- La3InTe6 [R3m, rhombohedral]: PET-OMAD-S+D3(BJ) (machine-learned potential) lowest optical phonon at the zone centre (negative if imaginary) 12.21 cm⁻¹
- ZrV2SiC4 [P3m1]: MS2 computed band gap 0.00 eV